First-principles data

With PBEsol, we obtain for the (010) surface of InAl4As3Sb2 [Cm] (4.2 Å film) an ionization energy of 5.32 eV. Calculations on Hg4ZnSe4Te(100) [Imm2] (8.6-Å-thick slab) with HSE06 yield an ionization energy of 5.80 eV. Calculations on the (11-20) surface of cadmium zinc sulfide CdZn2S3 [R3m] (7.8-Å-thick slab) with r2SCAN+D4 yield an ionization energy of 6.37 eV. With TM, we obtain for the (100) surface of silver zinc aluminum selenide AgZn2AlSe4 [I-42m] (14.4-Å-thick slab) an ionization energy of 5.80 eV. Calculations on the (001) surface of cesium silver chloride Cs2AgCl [Cmcm] (4.9-Å-thick slab) with r2SCAN yield an ionization energy of 2.41 eV. With HISS, we obtain for the (001) surface of Li2O [P42/mnm] (9.2 Å film) an ionization energy of 6.35 eV. With HISS, we obtain for the (0001) surface of silver telluride Ag3Te [P63/mmc] (4.7-Å-thick slab) an ionization energy of 4.30 eV. With r2SCAN+rVV10, we obtain for the (11-20) surface of strontium calcium nitride SrCa2N2 [P-3m1] (7.9-Å-thick slab) an ionization energy of 2.82 eV. With vdW-DF2, we obtain for a nanosheet of SnGeSSe3 [Cm] (1 monolayer) (remark: doubtful) an ionization energy of 6.01 eV. Calculations on the (11-20) surface of RbMgSbBr6 [P312] (7.1 Å film) with PBEsol yield an ionization energy of 6.75 eV. With r2SCAN, we obtain for Sc3HfC2Sb2(11-20) [P3m1] (6.7-Å-thick slab) an ionization energy of 3.57 eV. With PBEsol+D3(BJ), we obtain for the (100) surface of AuAsO4 [I-4] (6.0 Å film) an ionization energy of 7.56 eV. Calculations on a (11-20) surface slab of cesium potassium gold arsenide Cs3K2AuAs2 (thickness t ≈ 9 Å (ordered-cell indices), Cu substitution at the outermost Au sites) with HSE06 (remark: doubtful: this k-mesh is coarse for a metal) yield an ionization energy of 2.35 eV. Calculations on a (10-10) film of PbSnS2 (about 8 Å thick ({211} on the underlying cubic axes), with Hg for the outermost Pb) with mBEEF yield an ionization energy of 4.84 eV. With HISS, we obtain for a nanosheet of nickel sulfide NiS2 [P21/c] (1 monolayer) an ionization energy of 6.72 eV. Calculations on wurtzite-derived ZnTiN2(010) (6.5-Å-thick slab) with r2SCAN yield an ionization energy of 4.51 eV. Calculations on the (010) surface of silver indium selenide AgInSe2 [Pna21] (4.3-Å-thick slab) with r2SCAN yield an ionization energy of 5.79 eV. Calculations on a nanosheet of WMoS3Se [Cm] (2-layer-thick film) with r2SCAN+D3(BJ)-ATM (remark: doubtful) yield an ionization energy of 5.83 eV. Calculations on Cd3Zn2S3Se2(100) [Imm2] (4.0-Å-thick slab) with HISS yield an ionization energy of 6.54 eV. With HISS, we obtain for the (100) surface of KP [P212121] (12.0 Å film) an ionization energy of 2.57 eV. Calculations on the (010) surface of Mn2TiSe4 [Cm] (5.2 Å film) with HISS yield an ionization energy of 6.24 eV. With HSE03, we obtain for the (100) surface of lithium barium arsenide Li2BaAs2 [I4/mmm] (13.5-Å-thick slab) an ionization energy of 2.92 eV. Calculations on SrGeN2(110) [I-42d] (4.0-Å-thick slab) with HSE06 yield an ionization energy of 4.33 eV. Calculations on a (101) surface slab of platinum telluride PtTe (film thickness ~14 Å) with HSE06 yield an ionization energy of 5.04 eV.